formula	symmetry	method	remark	energy of formation [eV per atom]
Cd2SSe	R-3m	revPBE	doubtful: it includes the strain energy of another functional's geometry	-0.4
ZnGeO3 ilmenite	-	PBE+D3(BJ)	doubtful: it includes the strain energy of another functional's geometry	-1.6
In3P2As	P3m1	MACE-MPA-0 (machine-learned potential)	-	-0.2
Ga2Te5	I4/m	PBE	doubtful: it includes the strain energy of another functional's geometry	-0.2